* wurtzite GaN, nearest-neighbor B_Ga–F_i pair, charge 0, C1 but nearly Cs symmetry, local vibrational mode: the 4th highest of 7: r2SCAN meta-GGA (remark: may lie within the host's longitudinal optical band) isotope shift of the harmonic wavenumber (¹⁰B in place of ¹¹B at the defect's B) 15.5 cm-1
* HfO2 (Pca21), Sc on Hf's site next to Si on Hf's site, charge -2, C1 symmetry, local vibrational mode: the only one, mainly a stretch of O-Si: r2SCAN meta-GGA (remark: its lab check passed, but had no case like this; may lie within the host's longitudinal optical band) isotope shift of the harmonic wavenumber (³⁰Si in place of ²⁸Si at the defect's Si) -5.1 cm-1, isotope shift of the harmonic wavenumber (¹⁸O in place of ¹⁶O at an O 1.68 Å from the defect's Si) -27.6 cm-1
* zinc-blende AlAs (No. 216), nearest-neighbor O_As–H_i pair, charge +2, Cs symmetry, local vibrational mode: the highest of 7, mainly a stretch of O-H: r2SCAN meta-GGA isotope shift of the harmonic wavenumber (D in place of the defect's H) -951.4 cm-1, harmonic H/D wavenumber ratio (D in place of the defect's H) 1.374, isotope shift of the harmonic wavenumber (¹⁸O in place of ¹⁶O at the defect's O) -11.2 cm-1
* alpha-Ge, nearest-neighbor C_Ge–Si_Ge pair, at the measured lattice, charge 0, C3v symmetry, local vibrational mode: the 3rd highest of 4, 2-fold degenerate: r2SCAN meta-GGA isotope shift of the harmonic wavenumber (¹³C in place of ¹²C at the defect's C) -0.7 cm-1, isotope shift of the harmonic wavenumber (³⁰Si in place of ²⁸Si at the defect's Si) -8.9 cm-1
* zinc-blende AsGa (No. 216), nearest-neighbor O_As–Si_Ga pair, charge +2, Cs symmetry, local vibrational mode: the 3rd highest of 4: r2SCAN meta-GGA isotope shift of the harmonic wavenumber (³⁰Si in place of ²⁸Si at the defect's Si) -5.9 cm-1, isotope shift of the harmonic wavenumber (¹⁸O in place of ¹⁶O at the defect's O) -9.1 cm-1
* monoclinic ZrO2 (P21/c), Nb on Zr's site next to Si on Zr's site, charge 0, C1 symmetry, local vibrational mode: the highest of 2, mainly a stretch of O-Si: r2SCAN meta-GGA (remark: its lab check passed, but had no case like this) isotope shift of the harmonic wavenumber (³⁰Si in place of ²⁸Si at the defect's Si) -5.9 cm-1, isotope shift of the harmonic wavenumber (¹⁸O in place of ¹⁶O at an O 1.64 Å from the defect's Si) -37.7 cm-1
* wurtzite OZn, nearest-neighbor Al_Zn–Cu_Zn pair, charge 0, C1 symmetry, local vibrational mode: the highest of 7, mainly a stretch of O-Al: r2SCAN meta-GGA (remark: its lab check passed, but had no case like this; the structure may be metastable in r2SCAN) isotope shift of the harmonic wavenumber (¹⁸O in place of ¹⁶O at an O 1.75 Å from the defect's Al) -24.6 cm-1
* hafnon (HfO4Si), nearest-neighbor B_Si–Si_Hf pair, charge -1, Cs symmetry, local vibrational mode: the 2nd highest of 3, mainly a stretch of O-B, in a phonon gap: r2SCAN meta-GGA (remark: its lab check passed, but had no case like this) isotope shift of the harmonic wavenumber (¹⁰B in place of ¹¹B at the defect's B) 11.1 cm-1
* 3C-SiC (F-43m), C on Si's site next to a vacancy of Si, 3C polytype, charge -1, Cs symmetry, local vibrational mode: the highest of 3, mostly of atoms other than the defect's C, in a phonon gap: r2SCAN meta-GGA (remark: its lab check passed, but had no case like this) isotope shift of the harmonic wavenumber (¹³C in place of ¹²C at the defect's C) -1.2 cm-1
* bixbyite In2O3 (Ia-3), Si on In's site next to a vacancy of O, charge +3, C1 symmetry, local vibrational mode: the 3rd highest of 4, mainly a stretch of O-Si: r2SCAN meta-GGA (remark: its lab check passed, but had no case like this) isotope shift of the harmonic wavenumber (³⁰Si in place of ²⁸Si at the defect's Si) -4.6 cm-1, isotope shift of the harmonic wavenumber (¹⁸O in place of ¹⁶O at an O 1.69 Å from the defect's Si) -24.0 cm-1
* cubic InP (No. 216), nearest-neighbor N_P–Si_In pair, charge +1, C3v symmetry, local vibrational mode: the 4th highest of 6, mostly of atoms other than the defect's Si and N, 2-fold degenerate, in a phonon gap: r2SCAN meta-GGA (remark: its lab check passed, but had no case like this) isotope shift of the harmonic wavenumber (¹⁵N in place of ¹⁴N at the defect's N) -0.3 cm-1